Calculated properties

Q: What does PBE+D3(BJ) give for Bi substituting for Te in WSTe (space group P-6m2) (1 in 8) (remark: doubtful)?
A: The substitution energy is 1.17 eV.